- trigonal Sc2O2Se in P-3m1, trigonal, -3% uniaxial deformation along [0001], cell otherwise fixed: MS-PBEl energy relative to the unstrained cell 11.04 meV/atom, uniaxial stress, positive in tension -7.518 GPa
- Cd2Zn3S2Te3 in R3m: r2SCAN+SOC calculated smallest direct gap 0.234 eV